DFT results

GGA-PBE gives Hf4ZnSi (I422) (+2% uniaxial deformation along [110], cell otherwise fixed) a mean distance to the nearest neighbour of 2.776 Å, a shortest distance from Zn to its first shell of neighbours of 2.629 Å and a longest distance from Zn to its first shell of neighbours of 2.862 Å. GGA-PBEsol predicts that GaAlSb2 (R3m) (-2.25% uniaxial deformation along [0001], cell otherwise fixed) has a mean distance to the nearest neighbour of 2.627 Å, a shortest distance from Ga to its first shell of neighbours of 2.618 Å and a longest distance from Ga to its first shell of neighbours of 2.642 Å. GGA-PBEsol predicts that CdZn4S5 (R3m) (shear strain of +1.5% between the [0001] and [1-100] directions) has a mean distance to the nearest neighbour of 2.336 Å, a shortest distance from Cd to its first shell of neighbours of 2.467 Å and a longest distance from Cd to its first shell of neighbours of 2.506 Å. GGA-PBE gives InAlSb2 (R3m) (-3% uniaxial deformation along [0001], cell otherwise fixed) a mean distance to the nearest neighbour of 2.704 Å, a shortest distance from Sb to its first shell of neighbours of 2.645 Å and a longest distance from Sb to its first shell of neighbours of 2.818 Å. r²SCAN predicts that AlN (aluminium nitride) ((0001)-plane biaxial strain: +3%, cell clamped out of plane) has a mean distance to the nearest neighbour of 1.921 Å, a shortest distance from N to its first shell of neighbours of 1.921 Å and a longest distance from N to its first shell of neighbours of 1.933 Å. GGA-PBEsol predicts that SnGe (Imm2) ((100)-plane biaxial strain: +2.4%, cell clamped out of plane) has a mean distance to the nearest neighbour of 2.651 Å, a shortest distance from Ge to its first shell of neighbours of 2.564 Å and a longest distance from Ge to its first shell of neighbours of 2.697 Å. r²SCAN+D3(BJ) predicts that W2SSe3 (C2/m) (shear strain of +4.5% between the [010] and [100] directions) has a mean distance to the nearest neighbour of 2.465 Å, a shortest distance from W to its first shell of neighbours of 2.404 Å and a longest distance from W to its first shell of neighbours of 2.538 Å. r²SCAN predicts that Hf3ZrO8 (Amm2) (on the lattice of Hf3TiO8) has a mean distance to the nearest neighbour of 2.044 Å and a mean distance from the Zr site to its 4 nearest neighbours of 2.058 Å. GGA-PBE gives Pd2GeSi (P4/mmm) (fixed Ni2GeSi cell) a mean distance to the nearest neighbour of 2.522 Å and a mean distance from the Pd site to its 13 nearest neighbours of 2.666 Å. GGA-PBEsol gives Fe5Co4Pd (P4/mmm) ((001)-plane biaxial strain: +1%, cell clamped out of plane) a mean distance to the nearest neighbour of 2.454 Å, a shortest distance from Pd to its first shell of neighbours of 2.662 Å and a longest distance from Pd to its first shell of neighbours of 2.781 Å. GGA-PBEsol predicts that ZrNbMo2N4 (P2/m) ((001)-plane biaxial strain: +1.5%, cell clamped out of plane) has a mean distance to the nearest neighbour of 2.201 Å, a shortest distance from N to its first shell of neighbours of 2.169 Å and a longest distance from N to its first shell of neighbours of 2.280 Å. GGA-PBEsol predicts that a sheet of InTe has a mean distance to the nearest neighbour of 2.795 Å, a height between the outermost atoms of 5.544 Å, a lattice constant a of 4.268 Å and a mean distance from the Te site to its 3 nearest neighbours of 2.830 Å.